DFT results

Calculations on a neutral vacant Rh site (Va_Rh) in Al4 Co2 Rh1 (space group R-3m, no. 166) (28-site supercell) with HISS yield a mean density of states in a window of roughly ±0.4 eV centred on EF of 0.441 states/eV per atom.